First-principles data

Calculations on AuAg$_{2}$S$_{2}$ (gold silver sulfide) in C2/m with PET-OMat-S (machine-learned potential) (remark: doubtful: it relaxed to a cell whose proportions differ from the given one's by over 8%) yield a lowest optical phonon at the zone centre (negative if imaginary) of 24.29 cm⁻¹.